Simulation summary

Q: What does HSE06 hybrid DFT give for a complex of a N antisite on the B site and a B monovacancy (N_B–V_B) in hexagonal boron nitride (at the measured lattice, charge 0, spin 1/2, about Cs symmetry, nucleus: N with 2 B at 1.38 to 1.40 Å, 2.47 Å from the atom with the most spin)?
A: The isotropic part of the nitrogen-14 hyperfine tensor is 102 MHz, the nitrogen-14 anisotropic hyperfine parameter (A∥ − a)/2 is 19.0 MHz, the ¹⁴N NQCC is 0.77 MHz, the η_Q is 0.84, the atomic spin population (Voronoi partitioning) is 0.387 electrons and the net s-electron spin within the atom's projector augmented-wave sphere is 0.039 electrons.

Q: What does PBEsol on HSE06 geometries give for a complex of F replacing N and Mg replacing Ga (F_N–Mg_Ga) in hexagonal gallium nitride (charge 0, spin 1/2, about C1 symmetry, nucleus: N with 4 Ga at 1.93 to 1.95 Å, 1.95 Å from the atom with the most spin) (remark: this charge is never the stable one)?
A: The isotropic part of the nitrogen-14 hyperfine tensor is 31.1 MHz, the nitrogen-14 anisotropic hyperfine parameter (A∥ − a)/2 is 3.16 MHz, the ¹⁴N NQCC is -0.16 MHz and the atomic spin population (Voronoi partitioning) is 0.074 electrons.

Q: What does r²SCAN on HSE06 geometries give for a complex of C replacing N and Ti replacing Al (C_N–Ti_Al) in wurtzite aluminum nitride (P63mc) (charge -1, spin 1/2, about Cs symmetry, nucleus: N with 3 Al at 1.85 to 1.86 Å and 1 Ti at 2.10 Å, 2.1 Å from the atom with the most spin) (remark: in a test radical the isotropic part was over 25% off the all-electron value)?
A: The isotropic part of the nitrogen-14 hyperfine tensor is -1.57 MHz and the nitrogen-14 anisotropic hyperfine parameter (A∥ − a)/2 is 1.42 MHz.